Calculated properties

Formula & Space group & System & Method & Remark & Migration barrier for diffusion within the (001) plane (without zero-point energy) [eV] & Migration barrier for diffusion within the (001) plane (with zero-point energy from r2SCAN) [eV] \\
\hline
vanadium aluminium carbide & P6$_{3}$/mmc, no. 194 & diffusion of interstitial B & RPBE on rescaled r2SCAN geometries & not checked against measurements & 0.70 & 0.68 \\
hafnium metal & P6$_{3}$/mmc, no. 194 & diffusion of interstitial B & RPBE on rescaled r2SCAN geometries & the same calculation in r2SCAN missed its lab check on diffusivities & 2.07 & 2.04 \\